{"formula": "hexagonal Ca₃Ag₃AsP₂", "sg": "No. 174", "xc": "r²SCAN", "remark": "without LO-TO splitting", "ω_max(Γ) [cm-1]": 254}